We ran HSE06 on r²SCAN geometries on an O atom (bonded to 1 In, 1 Ga and 2 Zn; 2.81 Å from the defect) at an O vacancy (charge +2; the missing O was bonded to 3 In and 1 Zn; nearest metals In at 2.2 Å, Zn at 2.3 Å, In at 2.4 Å, In at 2.6 Å and Ga at 3.1 Å) in am-InGaZnO₄ (remark: such values missed their lab check; a learned potential made the glass) and found that its NQCC C_Q for ¹⁷O is -3.16 MHz.